compound; space group; system; functional; result
Pt2Ge; P31m; Zn atom occupying a Ge lattice site (ZnGe) (site 1 of 2), 1 in every 18 substituted; AM05; density of states within about 0.4 eV of the Fermi level 0.291 states/eV per atom
MoPd12Au3; P4/mmm; Li atom occupying an Au lattice site (LiAu) (site 2 of 2), 1 in every 6 substituted; DFT-PBEsol; density of states within about 0.4 eV of the Fermi level 1.033 states/eV per atom
Ba6Mg6AsP5H6; P31m; -; DFT-r2SCAN; "hole mass (harmonic mean over directions) 0.636 m_e; energy of mixing from BaMgAsH and BaMgPH in the P3m1 structure 0.357 meV/atom"
TiNb3Co4Si4; Pm; -; MACE-MPA-0 (machine-learned potential); energy of formation -0.2 eV/atom